| Formula | Symmetry | System | Theory | Remark | Defect formation energy [eV] |
|---|---|---|---|---|---|
| W11V5 | P4/mmm | neutral Vac_{W} (site 4 of 4), 32-atom cell, V-rich | SOGGA | doubtful: it includes the strain energy of another functional's geometry | 4.50 |
| ordered Ga0.25Al0.75P0.5As0.5 | P-4m2 | neutral Al_{As}, 32-atom cell, from the pure elements | WC | doubtful: it includes the strain energy of another functional's geometry | 3.40 |
| NbZr4C5 | R-3m | neutral V_{C} (site 2 of 3), 30-atom cell, from the pure elements | r2SCAN+D3(BJ) | - | 1.30 |
| TaMoS3Se | P3m1 | neutral Mo vacancy (next to 3 S and 3 Se), 36-atom cell, from the pure elements | r2SCAN-L | doubtful: it includes the strain energy of another functional's geometry | 5.47 |
| PtCoFe2B2 | Fmm2 | neutral V_{B}, 36-atom cell, from the pure elements | HSE06 | doubtful: it includes the strain energy of another functional's geometry | -0.12 |
| Ti2Ta3C5 | R-3m | neutral V_{Ta} (site 2 of 2), 40-atom cell, from the pure elements | HSE06 | doubtful: it includes the strain energy of another functional's geometry | 4.58 |
| NiTi4Zr3Si8 | Pm | neutral Ni_{i}, 32-atom cell, from the pure elements | PBEsol | - | -0.56 |
| β-PbLi | Pm-3m | neutral Li_{Pb}, 32-atom cell, Pb-rich | PBEsol | - | 0.61 |
| Ru2NbZr | Fm-3m | neutral Ru_{Nb}, 32-atom cell, from the pure elements | r2SCAN | - | 0.61 |
| Cd2Rb2OSe2 | C2/m | neutral V_{Cd}, 28-atom cell, from the pure elements | vdW-DF-cx | doubtful: it includes the strain energy of another functional's geometry | 3.48 |
| GaSnNaF6 | P312 | neutral V_{F}, 27-atom cell, from the pure elements | PBEsol | - | 5.20 |
| Sr6N2BiSb | Fm-3m | neutral V_{Sr}, 30-atom cell, from the pure elements | MACE-MPA-0 (machine-learned potential) | - | 2.43 |